Calculated properties

Calculations on the reaction MoOCl4* → MoOCl3* + Cl* on β-Mo2N(001) with non-spin-polarized r2SCAN+rVV10//rev-vdW-DF2 (remark: the same calculation in rev-vdW-DF2 missed its lab check; these minima needn't be the lowest) yield an intrinsic forward barrier from the minimum immediately before the transition state of 0.128 eV and a reverse Ea from the product-side minimum next to the TS of 0.222 eV.
With non-spin-polarized r2SCAN+rVV10//rev-vdW-DF2, we obtain for the surface reaction SiFCH3(ads) → CH3(ads) + SiF(ads) on PtSi(011) (remark: the same calculation in rev-vdW-DF2 missed its lab check; these minima needn't be the lowest) an intrinsic forward barrier from the minimum immediately before the transition state of 1.111 eV and a reverse Ea from the product-side minimum next to the TS of 1.653 eV.
Calculations on the reaction CCHCHCCHC* → CCHCHC* + CHC* on C49-TiSi2(021) with non-spin-polarized r2SCAN+rVV10//rev-vdW-DF2 in VASP (remark: the same calculation in rev-vdW-DF2 missed its lab check; these minima needn't be the lowest) yield an intrinsic forward barrier from the minimum immediately before the transition state of 1.143 eV and a reverse Ea from the product-side minimum next to the TS of 0.117 eV.
Calculations on the reaction SiHN(CH3)2* → N(CH3)2* + SiH* on hexagonal MoSi2(10-11) with non-spin-polarized r2SCAN+rVV10//rev-vdW-DF2 (remark: the same calculation in rev-vdW-DF2 missed its lab check; these minima needn't be the lowest) yield an intrinsic forward barrier from the minimum immediately before the transition state of 0.284 eV and a reverse Ea from the product-side minimum next to the TS of 0.764 eV.